Simulation summary

Within DFT-PBEsol, marcasite-type ruthenium diarsenide (under biaxial strain of -1% in the (001) plane) is found to have a longest distance from Ru to its first shell of neighbours of 2.457 Å and a strain normal to the (001) plane of 0.583 %.